Calculated properties

* aluminum (Al) [P31m], neutral single vacancy (Vac_Al) (site 1 of 4), 54-atom cell, from the pure elements: DFT-LDA (remark: doubtful: it includes the strain energy of another functional's geometry) energy of formation 0.63 eV
* half-Heusler VCoGe: DFT (PBEsol) highest zone-center phonon frequency of the computed cell 315.2 1/cm
* Sc₆Zn₅Si [Cmmm], neutral Sc-on-Zn antisite defect (Sc_Zn) (site 2 of 3), 36-atom cell: DFT (PBEsol) electronic DOS in a window of about ±0.4 eV centered on the Fermi energy 0.858 states/eV per atom
* In4Ga3Sb7 [Cm], Zn substituting for In (site 1 of 4), 1 in 12: N12 (remark: doubtful: it includes the strain energy of another functional's geometry) energy of substitution 0.24 eV
* SrAgTaS₄ [P2₁/m], (1 0 0) slab, 11.8 Å film: r2SCAN meta-GGA γ_surf 0.52 J/m^2
* La₂RhSn₄ [Amm2], (1 1 0) slab, 6.5 Å film: BEEF-vdW theoretical band gap 0.00 eV
* K₂CdSiTe₄, (100) film, about 13 Å thick (on the ordered crystal's own axes): DFT (PBEsol) EA 4.00 eV
* Na₂CaSnBr₆ [R3], Mg dopant on a Na site (Mg_Na) (site 2 of 2), 1 in 6: DFT (PBEsol) theoretical largest gap near EF 2.186 eV, theoretical HOMO-LUMO energy gap ΔEHL 0.804 eV
* NbMo₃S₃Se₅ [Cm], Te dopant on a Se site (Te_Se) (site 3 of 5), 1 in 10: r2SCAN+D3(BJ) cell parameter a 26.17 Å, unit cell dimension b 3.311 Å, c lattice constant 5.731 Å, mean dopant–neighbour distance over the 3 closest atoms 2.698 Å, relative variation of the volume per atom 1.576 %
* ScGeTe [P4/nmm], (1 0 0) slab, 9.6 Å film: HSE06 hybrid DFT workfunction 4.59 eV
* Ca₂GaSi [Amm2]: HSE06 hybrid DFT theoretical band gap 0.00 eV
* Si₄C₃Ge [Pm], neutral C-on-Si antisite defect (C_Si) (next to 3 C and 1 Ge), 32-atom cell: DFT (PBEsol) (remark: doubtful: a reported test of magnetic order or of stability may not show what is said of it) electronic DOS in a window of about ±0.4 eV centered on the Fermi energy 0.092 states/eV per atom